* 4H-silicon carbide [P6₃mc], C-site Be, 4H polytype, charge +3, spin 1/2, on the quasi-cubic site of C, about C1 symmetry, nucleus: Si with 4 C at 1.87 to 1.89 Å, 3.07 Å from the atom with the most spin: DD-PBE0 on HSE06 geometries (remark: the isotropic part lacks core polarization) isotropic part of the ²⁹Si hyperfine tensor -33.9 MHz, ²⁹Si anisotropic hyperfine parameter b (with A∥ = a + 2b) -0.86 MHz
* silicon, substitutional In next to substitutional S, charge 0, spin 1/2, about C3v symmetry, nucleus: Si with 4 Si at 2.36 to 2.37 Å, 5.87 Å from the atom with the most spin, mean of 6 alike: r2SCAN on HSE06 geometries (remark: probably depends on the cell's size; the isotropic part lacks core polarization) isotropic part of the ²⁹Si hyperfine tensor -19.2 MHz, ²⁹Si anisotropic hyperfine parameter b (with A∥ = a + 2b) -0.60 MHz